First-principles data

crystal	symmetry	case	method	remark	result
Fe2PdNi	Pmm2	-	PET-OMat-S (machine-learned potential)	-	G_Hill 58.82 GPa; Young's modulus (Voigt–Reuss–Hill average) 156.1 GPa; Poisson's ratio (Voigt–Reuss–Hill average) 0.327; v_L (polycrystal) 5.008 km/s; transverse wave speed c_T in a polycrystalline solid 2.538 km/s; Debye temperature from elastic wave velocities 364.1 K
CoNiCu	P3m1	-	r²SCAN	-	DOS within ~0.2 eV of E_F 0.884 states/eV per atom; average electron speed at the Fermi level 3.493 10⁵ m/s; spin polarization P close to the Fermi level -67.67 %; max. atomic spin moment m_s 1.968 μB
P2OSe2	P4/nmm	-	LDA	-	lowest zone-center optical phonon frequency (negative if imaginary) -367.8 cm⁻¹
rhombohedral BiFeO3	-	at 2 GPa	r²SCAN	-	volumetric strain -1.706 %
Sn2CGe	R3m	+1.5% biaxial strain in the (0001) plane	LDA	-	DOS within ~0.2 eV of E_F 0.174 states/eV per atom; strain energy per atom 4.025 meV atom⁻¹; average in-plane normal stress (+ tensile, − compressive) 2.113 GPa
L10-ordered MnGa	-	-	PET-OMat-S (machine-learned potential)	without LO-TO splitting	top zone-centre optical mode 254 cm⁻¹
Cd2Pb3Se2Te3	Cm	-	B3LYP	-	calculated E_g^dir 2.126 eV
InBAsSb	P3m1	-	PBE+D3	-	average volume per atom 23.0 Å³ per atom